| compound | symmetry | case | method | remark | result |
|---|---|---|---|---|---|
| Y5PtZn4 | P4/mmm, tetragonal | (110) facet, thickness t = 10.0 Å | r2SCAN+SOC | doubtful: it includes the strain energy of another functional's geometry | surface energy 1.16 J m-2 |
| Ni2Co3Cu3Al8 | Amm2, orthorhombic | - | r²SCAN | - | density of electronic states g(E) within roughly 0.4 eV on either side of the Fermi level 0.430 states/eV per atom; formation energy referenced to the Cmmm phases of NiCu3Al4 and NiCo3Al4 7.466 meV per atom |
| AuPb3 | I-42m, tetragonal | (100) facet, thickness t = 9.0 Å | LDA | - | density of electronic states g(E) within roughly 0.2 eV on either side of the Fermi level 0.511 states/eV per atom |
| Au7CuAl2 | I4/mmm, tetragonal | neutral Cu_Au center (11-fold site), 30-atom simulation cell, with respect to the elemental phases | BEEF-vdW | doubtful: it includes the strain energy of another functional's geometry | E_f 0.11 eV |